GeMnY in P4/nmm, (1 0 1) face, 10.3 Å film / DFT (r2SCAN) / DOS near EF (about ±0.2 eV) 0.609 states/eV per atom / DOS spin polarization near EF -29.41 % / maximum atom-resolved spin moment 3.995 μ_B
Ag₄CuIn in P3m1, (112̄0) face, 8.8 Å film / DFT (r2SCAN) (remark: doubtful) / DOS near EF (about ±0.2 eV) 0.397 states/eV per atom
NiPt₃ in Pmmm, (1 1 0) face, 4.4 Å film / DFT (PBEsol) / DOS near EF (about ±0.2 eV) 1.883 states/eV per atom / maximum atom-resolved spin moment 0.828 μ_B
AlHf₆N in R3̄ / DFT (r2SCAN) / DOS near EF (about ±0.2 eV) 0.733 states/eV per atom
InTe₄Y₅, (001) slab, about 9 Å thick (on the ordered crystal's own axes) / HISS / DOS near EF (about ±0.2 eV) 0.305 states/eV per atom
IrSnSrZn in R3m / DFT (r2SCAN) / DOS near EF (about ±0.2 eV) 0.283 states/eV per atom / average vF 6.240 10⁵ m/s
CrRu₄Ti₃ in P4/mmm, (1 1 0) face, 6.4 Å film / DFT (PBEsol) / DOS near EF (about ±0.2 eV) 1.077 states/eV per atom / maximum atom-resolved spin moment 1.958 μ_B
YRuSb2 in P4/nmm, (101) surface, 11.8 Å film / HSE12s / DOS near EF (about ±0.2 eV) 0.254 states/eV per atom
NbPdTi₂ in P4/mmm, (1 1 0) face, 4.5 Å film / r2SCAN+SOC / DOS near EF (about ±0.2 eV) 1.615 states/eV per atom
Ge₂LaPtRh in P4/nmm, (1 0 0) face, 4.3 Å film / BEEF-vdW (remark: doubtful) / DOS near EF (about ±0.2 eV) 0.766 states/eV per atom
Al₆FeSi₂ in P6̄2m / DFT (LDA) / DOS near EF (about ±0.2 eV) 0.317 states/eV per atom
Ti3Se in Cmcm / r2SCAN+D3(BJ)-ATM / DOS near EF (about ±0.2 eV) 0.697 states/eV per atom
CoNi₃Pt₃ in Imm2, (0 1 0) face, 9.0 Å film / DFT (PBEsol) / DOS near EF (about ±0.2 eV) 1.397 states/eV per atom / DOS spin polarization near EF -58.07 % / maximum atom-resolved spin moment 2.019 μ_B
EuC₂ (europium dicarbide) in I4/mmm / DFT (PBEsol) / DOS near EF (about ±0.2 eV) 2.183 states/eV per atom / average vF 0.706 10⁵ m/s / DOS spin polarization near EF 94.29 % / maximum atom-resolved spin moment 6.489 μ_B
Al₅Co₂Ni₂Pt, (101) slab, about 8 Å thick (on the ordered crystal's own axes), with Si for the outermost Al / DFT (PBEsol) / DOS near EF (about ±0.2 eV) 0.680 states/eV per atom / DOS spin polarization near EF -12.82 % / maximum atom-resolved spin moment 1.004 μ_B
NbFeSe2 in P21/c, sheet, 2 layers / DFT (r2SCAN) / DOS near EF (about ±0.2 eV) 0.268 states/eV per atom / DOS spin polarization near EF 1.45 % / maximum atom-resolved spin moment 2.576 μ_B
Ag₄Al₇ in C2/m, (0 0 1) face, 13.1 Å film / DFT (LDA) / DOS near EF (about ±0.2 eV) 0.378 states/eV per atom
CMn₂Zn in P6₃/mmc, (101̄0) face, 9.7 Å film / DFT (r2SCAN) / DOS near EF (about ±0.2 eV) 0.417 states/eV per atom / DOS spin polarization near EF -30.46 % / maximum atom-resolved spin moment 3.412 μ_B
BaGe₂Ni in R3̄m, (112̄0) face, 6.1 Å film / DFT (r2SCAN) / DOS near EF (about ±0.2 eV) 0.627 states/eV per atom
Nb2Mo in I4/mmm, (001) surface, 14.6 Å film / MS-B86bl / DOS near EF (about ±0.2 eV) 0.988 states/eV per atom
B₆HfSc₂ in P6/mmm, (101̄0) face, 4.7 Å film / r2SCAN+SOC / DOS near EF (about ±0.2 eV) 0.368 states/eV per atom
SnTe₄Zr in P2/m / r2SCAN+D3(BJ) (remark: doubtful) / DOS near EF (about ±0.2 eV) 0.339 states/eV per atom
TaMo6 in R-3m, (0001) surface, 12.7 Å film / DFT (r2SCAN) / DOS near EF (about ±0.2 eV) 0.895 states/eV per atom
Hf₂Te₃ in P2₁/m / DFT (PBEsol) (remark: doubtful) / DOS near EF (about ±0.2 eV) 0.489 states/eV per atom